r²SCAN predicts that monoclinic Ge2 S4 Se4 Si1 Sn1 [#6] (remark: doubtful: it includes the strain energy of another functional's geometry) has an energy of mixing ΔE_mix (reference states: SnGeS2Se2 and SiGeS2Se2, both in space group P21/m) of 16.20 meV per atom.